Calculated properties

clean Cu(111) vs. amorphous SiO$_{2}$ with 4.1 OH/nm², initial uptake of HfCl4 after the inhibitor trimethoxy(phenyl)silane (100 Pa; a full layer wherever it stays), under 10 Pa of precursor by transition-state theory on r2SCAN+rVV10 (no better than guessing on published processes) (remark: this method missed its lab check on sticking probabilities; first steps on ideal surfaces, not a film's selectivity; one patch of a glass that a learned potential made; the limits are for a further step that takes 1 s or no time; the slab has a lower form; this approach missed its lab check on selectivity) → minimum log10 ratio of the uptake rate on Cu(111) to that on SiO$_{2}$ at 150 °C -3.0, minimum log10 ratio of the uptake rate on Cu(111) to that on SiO$_{2}$ at 250 °C -5.5, minimum log10 ratio of the uptake rate on Cu(111) to that on SiO$_{2}$ at 350 °C -7.1, maximum log10 ratio of uptake rates, Cu(111) over SiO$_{2}$, at 150 °C (upper bound) 0.0, maximum log10 ratio of uptake rates, Cu(111) over SiO$_{2}$, at 250 °C (upper bound) 0.0, maximum log10 ratio of uptake rates, Cu(111) over SiO$_{2}$, at 350 °C (upper bound) 0.0